Crystal & Case & Functional & Remark & Energy of the final state relative to the neutral dangling bond alone and NH3 in the gas [eV] \\
\hline
Si dangling bond back-bonded to three Si atoms near the HfO$_2$/Si(001) interface & 0.6 Å into the Si from interface 1, the upper (001) face of Si against HfO2, total charge 0, reaction: Si• + NH3 → Si-NH2 + H & LC-ωPBE & one path at one site in one model; the bonds that change differ from those named; the released atom ends up bonded, not free; the products have a lower arrangement; not checked against measurements & 0.73 \\
threefold-coordinated Si atom with one dangling bond and three O neighbours, near the interface between SiO$_2$ and Si$_{0.5}$Ge$_{0.5}$(001) strained to the Si lattice & 3.6 Å into the amorphous SiO2 from interface 2, total charge 0, reaction: Si• + NH3 → Si-NH2 + H & LC-ωPBE & one path at one site in one model; the bonds that change differ from those named; an end point may not be fully relaxed; the products have a lower arrangement; not checked against measurements & -0.08 \\